Calculated properties

Compound	Symmetry	System	Theory	Result	lab value
NiMnTi2O6	R3	-	r2SCAN+U	density 4.83 g/cm³; energy above competing phases 4 meV/atom	-
TiCo2Pt	Fm-3m	-	r2SCAN	density 11.14 g/cm³; energy above competing phases 166 meV/atom; cohesive energy 5.29 eV/atom; states at Fermi level 1.05 per eV per atom	-
half-Heusler TiNiSn	F-43m	-	r2SCAN	density 7.27 g/cm³; energy above competing phases -144 meV/atom; cohesive energy 4.78 eV/atom	density = 7.14 g/cm³ (AgAsMg type, powder, X-ray density)
LaGaBr6	P2/c	no spin	r2SCAN+rVV10	density 4.23 g/cm³; cohesive energy 3.55 eV/atom	-
columbite-type magnesium niobate	-	no spin	r2SCAN	density 5.02 g/cm³; cohesive energy 6.47 eV/atom	MgNb2O6 (columbite, Pbcn): density = 5.04 g/cm³
ZnRuF7	Cmmm	-	r2SCAN+rVV10	density 4.50 g/cm³; energy above competing phases 292 meV/atom; cohesive energy 3.50 eV/atom; states at Fermi level 0.24 per eV per atom	-
InReS3	P-1	-	r2SCAN+rVV10	density 6.04 g/cm³; energy above competing phases 56 meV/atom; cohesive energy 4.61 eV/atom	-
ZnGeF4	P21/c	-	r2SCAN	density 3.83 g/cm³; energy above competing phases 86 meV/atom; cohesive energy 3.81 eV/atom	-
tungsten monoboride	I41/amd	-	r2SCAN	density 11.10 g/cm³; energy above competing phases 1214 meV/atom; cohesive energy 6.24 eV/atom; states at Fermi level 0.47 per eV per atom	WB (tetragonal, I41/amd): density = 15.5 g/cm³, cohesive energy = 7.73 eV per atom (atomization energy from thermochemical data at 298 K)
SnIr2O6	Pmn21	-	r2SCAN+rVV10	density 10.05 g/cm³; energy above competing phases 11 meV/atom; cohesive energy 5.27 eV/atom; states at Fermi level 0.31 per eV per atom	-
C5H4O3N2S2	P-1	-	r2SCAN+rVV10	density 1.99 g/cm³; energy above competing phases 160 meV/atom; cohesive energy 4.92 eV/atom	-
Li7Mn9Rh7O32	R3m	-	r2SCAN+U	density 5.17 g/cm³; energy above competing phases 10 meV/atom	-
DyNiPtO4	P-1	-	r2SCAN+U	density 10.06 g/cm³	-
LaGaWO6	P21/c	-	r2SCAN	density 6.97 g/cm³; energy above competing phases 48 meV/atom; cohesive energy 6.26 eV/atom	-
CaLa2IrO6	C2/m	-	r2SCAN	density 6.85 g/cm³; energy above competing phases 65 meV/atom; cohesive energy 6.16 eV/atom	-
TaCo3	P63/mmc	-	r2SCAN	density 12.54 g/cm³; energy above competing phases 20 meV/atom; cohesive energy 5.62 eV/atom; states at Fermi level 0.78 per eV per atom	TaCo3 (α, Cu3Au type, Pm-3m): density = 12.25 g/cm³ (X-ray density, metastable phase, X-ray diffraction)
Pt3HgCd2	P4/nmm	-	r2SCAN	density 15.99 g/cm³; energy above competing phases 74 meV/atom; cohesive energy 3.51 eV/atom; states at Fermi level 0.36 per eV per atom	-
Sc2Ta2N	P4/nmm	-	r2SCAN	density 9.29 g/cm³; energy above competing phases 54 meV/atom; cohesive energy 6.58 eV/atom; states at Fermi level 0.74 per eV per atom	-
CoSnF7	Imma	-	r2SCAN+U+rVV10	density 3.97 g/cm³; energy above competing phases 39 meV/atom	-
Fe2IrPt2	I4/mmm	-	r2SCAN	density 16.50 g/cm³; energy above competing phases 26 meV/atom; cohesive energy 5.81 eV/atom; states at Fermi level 0.52 per eV per atom	-
La4GdO7	Cm	-	r2SCAN	density 6.85 g/cm³; energy above competing phases 47 meV/atom; cohesive energy 6.84 eV/atom	-
YZn4Ge2	Pbam	-	r2SCAN	density 6.47 g/cm³; energy above competing phases 157 meV/atom; cohesive energy 2.74 eV/atom; states at Fermi level 0.22 per eV per atom	-
Ni2Pd3	R-3m	-	r2SCAN	density 10.69 g/cm³; cohesive energy 4.32 eV/atom; states at Fermi level 0.461 per eV per atom	-
TcTe3O8	Ia-3	-	r2SCAN	density 5.88 g/cm³; cohesive energy 4.20 eV/atom	-
Zr3CO4	R-3m	-	r2SCAN+rVV10	density 6.28 g/cm³; energy above competing phases 115 meV/atom; cohesive energy 7.63 eV/atom	-
EuTiCr3As5	P4/nmm	-	r2SCAN	density 6.48 g/cm³; energy above competing phases 329 meV/atom; cohesive energy 3.58 eV/atom; states at Fermi level 0.64 per eV per atom	-
TiMoAl6	P4/mmm	-	r2SCAN	density 4.19 g/cm³; energy above competing phases -1 meV/atom; cohesive energy 4.38 eV/atom; states at Fermi level 0.22 per eV per atom	-
SrMgHf2O6	P42/nmc	no spin	r2SCAN+U	density 7.54 g/cm³	-
AlNbIrTe5	P21/m	-	r2SCAN+rVV10	density 7.12 g/cm³; energy above competing phases 42 meV/atom; cohesive energy 4.30 eV/atom; states at Fermi level 0.20 per eV per atom	-
In3WO6	P4mm	-	r2SCAN	density 6.48 g/cm³; energy above competing phases 88 meV/atom; cohesive energy 5.00 eV/atom; states at Fermi level 0.17 per eV per atom	-
SmCoGe	P4/nmm	-	r2SCAN	density 8.02 g/cm³; energy above competing phases 11 meV/atom; states at Fermi level 0.30 per eV per atom	-
orthorhombic dysprosium chromite	-	-	r2SCAN+U	density 7.99 g/cm³; energy above competing phases -68 meV/atom	density = 7850 kg/m³